DFT results

Calculations on O_As at the As core of the 30° Shockley partial dislocation in boron arsenide (space group F-43m, no. 216) (Burgers vector 1/6⟨112⟩, line along ⟨110⟩, glide plane (111), core structure: glide set, with its core atoms paired along the line, one defect per 13.5 Å of line) with r2SCAN (remark: not checked against measurements) yield an ε(+1/0) − E_VBM in the bulk of 0.07 eV and an ε(0/-1) − E_VBM in the bulk of 0.67 eV.
With ωB97X-D3(BJ), we obtain for the pre-reaction complex of the gas-phase protolysis RhCl3 + CH3CH(CH3)OH → Rh(CH3CH(CH3)O)Cl2 + HCl (spin singlet) a H–Cl distance (bond formed in the reaction) of 2.53 Å and a Mayer bond order for the hydrogen–chlorine bond established in the course of the reaction of 0.04.
With HSE06, we obtain for a Sc atom occupying a Hf lattice site complexed with a Sn atom occupying a Hf lattice site in baddeleyite-type hafnium dioxide (charge 0, spin 1/2, about C1 symmetry, nucleus: O with 3 Hf at 2.04 to 2.19 Å, 2.69 Å from the atom with the most spin) (remark: the sign means little, as η is near 1) a ¹⁷O quadrupolar coupling constant CQ of -1.49 MHz and a nuclear quadrupole coupling asymmetry η of 0.97.
With RPBE, we obtain for a Ge dangling bond (backed by two Ge and one O) near the interface of Al2O3 on Ge(001) (0.3 Å into the Ge from interface 2, the lower (001) face of Ge against Al2O3, total charge 0, reaction: Ge-H → H in one of that atom's back bonds) (remark: one path at one site in one model; the products have a lower arrangement; not checked against measurements) an Ea,rev of 0.22 eV and a reaction energy ΔEr (EFS − EIS) of 0.51 eV.
Calculations on a surface Zn atom (bonded to 3 O, and to O of the adsorbate; 0.1 Å above the adsorbate-free surface's top heavy atom) beside intact adsorbed HCOOH on bare w-ZnO(10-10) (areal coverage of 0.75 per square nanometer) with PBEsol ΔSCF on r2SCAN+rVV10 geometries (remark: its calibration, in a metal, may not carry over; at best metastable, as a reacted form is lower) yield a Zn 2p3/2 binding energy (referenced to the vacuum level of the adsorbate-free surface, calibrated to one measured line) of 1026.17 eV.
Calculations on Y at the coincidence heterointerface formed by Ta-terminated trigonal Ta2N(0001) and Cu(111) (interfacial solute density of one atom per 0.72 nm², 13:9 surface cells in coincidence at 13.9°, Ta2N side strained by -1.2% and -1.2%) with RPBE (remark: not checked against measurements; an idealized interface, with no sites tried inside the Ta2N) yield an energy change on moving the solute from a substitutional site in bulk Cu to the most stable segregation site of -0.48 eV.
With HSE06-D3(BJ)//r2SCAN+rVV10, we obtain for the reaction SiH2Cl* → SiH2* + Cl* (decomposition of an adsorbed fragment; the group's Cl moves to a surface Si atom that is three or more bonds from its site, and its Si atom bonds to a surface Si atom that is two bonds from its site) at the two atoms of one dimer (Si-SiH2Cl and Si-Cl) on otherwise clean Si(001)-2×1, with one P atom just under the site (2.36 nm² cell) (remark: r2SCAN+rVV10 missed its lab check on barriers; the reference surface relaxed to a lower form) an energy barrier measured from the start of the path of 0.23 eV and an Ea,rev of 1.06 eV.
With RPBE//r2SCAN+rVV10, we obtain for the reaction 1/2 Br2(g) → Br(surface) on initially bare Ir(100), after adsorbing 0.9 Br per nm² (1.18 nm² cell) (remark: r2SCAN+rVV10 missed its lab check) a coverage-averaged reaction energy, 0 → this coverage of -1.47 eV.